Calculated properties

When the reaction O-H* + Ti(NMe2)4 → O-Ti(NMe2)3* + HNMe2 (Ti(NMe2)4 = tetrakis(dimethylamido)titanium) at a full inhibitor layer of acetic acid (bound by AcOH + OH* → C2H3O2* + H2O; 3.4 per nm²) on amorphous SiO2 with 4.1 OH per nm² (1.45 nm² cell) is calculated with ωB97M-V//r2SCAN+rVV10 (remark: not checked against measurements; from a constrained structure, not a true saddle; one patch of a glass that a learned potential made; the slab has a lower form), the transition-state energy (relative to the separated reactants) is 0.17 eV, the activation barrier (from the adsorbed state) is 0.99 eV and the shift of the transition-state energy by the inhibitor (inhibited less uninhibited surface, each at its best site) is 1.51 eV.